{"formula": "clean copper (111) surface", "case": "ordered monolayer of the sulfonic acid C18H38O3S (R-SO3H → RSO3* + ½ H2, R = octadecyl), grafting density 4.55 molecules/nm², 1 per simulation cell", "xc": "BEEF-vdW on rev-vdW-DF2 geometries", "remark": "this kind of calculation missed its lab check; such changes were mostly too negative", "WF shift vs. uncoated substrate [eV]": -1.27}
{"formula": "clean cobalt (0001) surface", "case": "ordered monolayer of the carboxylic acid C12H24O2 (R-COOH → RCOO* + ½ H2, R = undecyl), grafting density 4.76 molecules/nm², 1 per simulation cell", "xc": "r²SCAN+rVV10 on rev-vdW-DF2 geometries", "remark": "this kind of calculation missed its lab check; such changes were mostly too negative", "WF shift vs. uncoated substrate [eV]": -1.54}
{"formula": "clean molybdenum (110) surface", "case": "ordered monolayer of the thiol C11H24S (R-SH → RS* + ½ H2, R = undecyl), grafting density 3.58 molecules/nm², 1 per simulation cell", "xc": "BEEF-vdW on rev-vdW-DF2 geometries", "remark": "this kind of calculation missed its lab check; such changes were mostly too negative", "WF shift vs. uncoated substrate [eV]": -1.38}
{"formula": "bare (-111) surface of the monoclinic polymorph of ZrO2", "case": "ordered monolayer of the phosphonic acid C12H27O3P (R-PO(OH)2 → RPO3H* + H*, R = dodecyl, H* on a surface anion), grafting density 2.25 molecules/nm², 1 per simulation cell", "xc": "rev-vdW-DF2", "remark": "this kind of calculation missed its lab check; such changes were mostly too negative; protons moved, so the layer isn't quite the equation's product", "work function shift ΔΦ on coating (vacuum-level step, excluding band bending) [eV]": -1.05}
{"formula": "clean α-Al2O3(0001) surface", "case": "ordered monolayer of the alcohol C8H18O (R-OH → RO* + H*, R = octyl, H* on a surface anion), grafting density 2.56 molecules/nm², 1 per simulation cell", "xc": "rev-vdW-DF2", "remark": "this kind of calculation missed its lab check; such changes were mostly too negative", "work function shift ΔΦ on coating (vacuum-level step, excluding band bending) [eV]": 1.05}
{"formula": "bare monoclinic WO3(001)", "case": "ordered monolayer of the alcohol C18H38O (R-OH → RO* + H*, R = octadecyl, H* on a surface anion), 3.69 molecules per nm², 2 per cell", "xc": "optB88-vdW on rev-vdW-DF2 geometries", "remark": "this kind of calculation missed its lab check; such changes were mostly too negative; protons moved, so the layer isn't quite the equation's product", "work function shift ΔΦ on coating (vacuum-level step, excluding band bending) [eV]": -1.81}
{"formula": "(0001)-oriented alpha-quartz SiO2 substrate with 9.7 geminal surface hydroxyls per nm²", "case": "ordered monolayer of the silanetriol C11H26O3Si (O-H* + R-Si(OH)3 → O-Si(OH)2R* + H2O, R = undecyl), grafting density 4.87 molecules/nm², 1 per simulation cell", "xc": "BEEF-vdW on rev-vdW-DF2 geometries", "remark": "this kind of calculation missed its lab check; such changes were mostly too negative; the silanes aren't cross-linked; includes a rearrangement of the surface", "work function shift ΔΦ on coating (vacuum-level step, excluding band bending) [eV]": -1.33}
{"formula": "unfunctionalized Cu2O(111)", "case": "ordered monolayer of the carboxylic acid C13H26O2 (R-COOH → RCOO* + H*, R = dodecyl, H* on a surface anion), grafting density 4.84 molecules/nm², 3 per simulation cell", "xc": "r²SCAN+rVV10 on rev-vdW-DF2 geometries", "remark": "this kind of calculation missed its lab check; such changes were mostly too negative; a non-stoichiometric surface may be more stable; not every molecule is bonded to the surface; protons moved, so the layer isn't quite the equation's product; includes a rearrangement of the surface", "work function shift ΔΦ on coating (vacuum-level step, excluding band bending) [eV]": -1.57}
{"formula": "bare Pt(111)", "case": "ordered monolayer of the thiol C4H10S (R-SH → RS* + ½ H2, R = butyl), 3.75 molecules per nm², 1 per cell", "xc": "r²SCAN+rVV10 on rev-vdW-DF2 geometries", "remark": "this kind of calculation missed its lab check; such changes were mostly too negative", "WF shift vs. uncoated substrate [eV]": -2.06}
{"formula": "bare (-111) surface of the monoclinic polymorph of HfO2", "case": "ordered monolayer of the sulfonic acid C4H10O3S (R-SO3H → RSO3* + H*, R = butyl, H* on a surface anion), grafting density 2.29 molecules/nm², 1 per simulation cell", "xc": "r²SCAN+rVV10 on rev-vdW-DF2 geometries", "remark": "this kind of calculation missed its lab check; such changes were mostly too negative", "work function shift ΔΦ on coating (vacuum-level step, excluding band bending) [eV]": -1.32}
{"formula": "clean tungsten (110) surface", "case": "ordered monolayer of the sulfonic acid C12H26O3S (R-SO3H → RSO3* + ½ H2, R = dodecyl), grafting density 3.54 molecules/nm², 1 per simulation cell", "xc": "r²SCAN+rVV10 on rev-vdW-DF2 geometries", "remark": "this kind of calculation missed its lab check; such changes were mostly too negative", "WF shift vs. uncoated substrate [eV]": -3.26}
{"formula": "bare wurtzite ZnO(10-10)", "case": "ordered monolayer of the thiol C8H18S (R-SH → RS* + H*, R = octyl, H* on a surface anion), 3.98 molecules per nm², 2 per cell", "xc": "optB88-vdW on rev-vdW-DF2 geometries", "remark": "this kind of calculation missed its lab check; such changes were mostly too negative", "work function shift ΔΦ on coating (vacuum-level step, excluding band bending) [eV]": -0.77}
{"formula": "clean ruthenium (0001) surface", "case": "ordered monolayer of the alkyne C8H6 (R-C≡CH → RCC* + ½ H2, R = phenyl), grafting density 4.54 molecules/nm², 2 per simulation cell", "xc": "r²SCAN+rVV10 on rev-vdW-DF2 geometries", "remark": "this kind of calculation missed its lab check; such changes were mostly too negative", "WF shift vs. uncoated substrate [eV]": -1.26}
{"formula": "pristine anatase TiO2(101)", "case": "ordered monolayer of the carboxylic acid C7H6O2 (R-COOH → RCOO* + H*, R = phenyl, H* on a surface anion), grafting density 2.58 molecules/nm², 1 per simulation cell", "xc": "BEEF-vdW on rev-vdW-DF2 geometries", "remark": "this kind of calculation missed its lab check; such changes were mostly too negative", "work function shift ΔΦ on coating (vacuum-level step, excluding band bending) [eV]": -1.40}
{"formula": "bare TiN(100)", "case": "ordered monolayer of the phosphonic acid C11H25O3P (R-PO(OH)2 → RPO3H* + ½ H2, R = undecyl), 3.74 molecules per nm², 1 per cell", "xc": "BEEF-vdW on rev-vdW-DF2 geometries", "remark": "this kind of calculation missed its lab check; such changes were mostly too negative", "WF shift vs. uncoated substrate [eV]": 0.64}
{"formula": "clean tantalum (110) surface", "case": "ordered monolayer of the phosphonic acid C8H19O3P (R-PO(OH)2 → RPO3H* + ½ H2, R = octyl), grafting density 3.72 molecules/nm², 2 per simulation cell", "xc": "r²SCAN+rVV10 on rev-vdW-DF2 geometries", "remark": "this kind of calculation missed its lab check; such changes were mostly too negative", "WF shift vs. uncoated substrate [eV]": -2.69}